DFT results

| Formula | Symmetry | Case | Theory | Remark | Electron effective mass [m₀] |
|---|---|---|---|---|---|
| trirutile O6Sb2Zn | - | - | HSE06 with spin-orbit coupling where it matters, over all directions | - | 0.27 |
| MgAl2GeN4 | I-42m | - | HSE06 with spin-orbit coupling where it matters, over all directions | - | 0.42 |
| Ga2S5Se | P1, triclinic | - | r2SCAN+rVV10, without spin-orbit coupling, over all directions | - | 0.77 |
| Cu2MgSiTe4 | I-42m | - | r2SCAN+rVV10, without spin-orbit coupling, over all directions | - | 0.39 |
| CdAlAsSe | Pca21 | - | r2SCAN, without spin-orbit coupling, over all directions | - | 0.14 |
| Cu2MgSnTe4 | I-42m, tetragonal | carriers: electrons | HSE06 with spin-orbit coupling where it matters, over all directions | - | 0.19 |
| NdO9P3 | C222_1, orthorhombic | - | HSE06 with spin-orbit coupling where it matters, over all directions | without spin-orbit coupling | 0.63 |
| AsK2P2 | Fddd, orthorhombic | - | r2SCAN, over all directions | - | 1.19 |